At the HSE06 on r2SCAN geometries level, a Ga atom (bonded to 4 O at 1.81 to 1.88 Å) in a-InGaZnO (In:Ga:Zn = 1:2:1) (non-defective cell, melt-quench realization 2) (remark: such values missed their lab check; a learned potential made the glass) shows a quadrupole coupling C_Q of ⁷¹Ga of 17.9 MHz. According to DD-r2SCAN, interstitial Ru in α-Al2O3 [R-3c] (net spin 1 μB at charge +1 and 2 μB at charge 0) (remark: the spin is unsure; such values missed their lab check) has a vertical emission energy if radiative (electron capture at charge +1) of 1.18 eV, a vertical photoionization energy (electron release from charge 0) of 4.59 eV, a vertical emission energy if radiative (hole capture at charge 0) of 5.56 eV and a vertical photoionization energy (hole release from charge +1) of 8.97 eV. At the hybrid DFT (HSE06) level, interstitial Ni in MgO [Fm-3m] (remark: a lower state may be missing; this method missed its lab check on levels) shows a zero phonon line (hole capture at charge 0) of 4.27 eV, a relaxation energy (hole capture at charge 0) of 1.41 eV, a mean phonon energy (hole capture at charge 0) of 62 meV, a classical barrier to nonradiative capture (hole capture at charge 0) of 1.45 eV, an emission peak if radiative (hole capture at charge 0) of 2.86 eV and an emission width at 300 K (hole capture at charge 0) of 0.76 eV. At the LAK on r2SCAN geometries level, an In atom (bonded to 5 O at 2.06 to 2.17 Å) in amorphous InGaZnO4 (a-InGaZnO4) (non-defective cell, melt-quench realization 4) (remark: such values missed their lab check, which had only other elements; a learned potential made the glass) shows a quadrupole coupling C_Q of ¹¹⁵In of -125 MHz. At the r2SCAN+rVV10 level, the reaction Ru(EtCp)2 → C14H17Ru* + H* (by C-H scission; Ru(EtCp)2 = bis(ethylcyclopentadienyl)ruthenium) at a full inhibitor layer of butanal (bound by butanal → C4H7O* + ½ H2; 4.0 per nm²) on bare W(110) (1.48 nm² cell) shows a reacting C-H distance at the transition state of 1.57 Å, a reacting H-W distance at the transition state of 1.81 Å and a reacting C-W distance at the transition state of 2.41 Å. According to DFT (PBEsol), the band of the twist of CH2 bonded to C and N (mixed with the rock of CH3 bonded to C; the lower in wavenumber of 2 such; 2 modes per cell) at the reacting site after the step O-H* + Hf(NEtMe)4 → O-Hf(NEtMe)3* + HNEtMe on OH/H-terminated Ge(100)-(2×1) (one of each per dimer, all OH on the same side of the dimer row) (A_cell = 1.3 nm²) (remark: not checked against measurements; the product may have lower forms) has an infrared intensity (per cell, field normal to the surface) of 2.6 km/mol. At the PBE0-D3(BJ)//ωB97X-D3(BJ) level, gaseous MoCl4(PMe3)2 (name: tetrachlorobis(trimethylphosphine)molybdenum) (remark: not checked against measurements) shows a vertical ionization energy of 7.63 eV, an adiabatic ionization energy of 7.14 eV, a vertical electron affinity of 2.31 eV, an adiabatic electron affinity of 2.63 eV and an anion vertical detachment energy of 2.84 eV. At the LAK ΔSCF on r2SCAN geometries level, an O atom (bonded to 1 Hf at 1.94 Å, 1 Ti at 2.00 Å and 1 Y at 2.10 Å; bonded to the added Y; 1.9 Å into the monoclinic HfO2(010) from the electrode's outer plane) at Y on Hf's site (2.8 Å into the monoclinic HfO2(010) from the electrode's outer plane) in a stack of monoclinic HfO2(010) between TiN(001) electrodes (remark: atoms' shifts narrowly missed their lab check; one small model of the interface; the stack has a lower, rebuilt form; the shift's zero is unsure by a few tenths of an eV) shows a core-level O 1s binding-energy shift (relative to the mean line 3 to 5.5 Å from the metal in the monoclinic HfO2(010) without the defect) of -0.90 eV.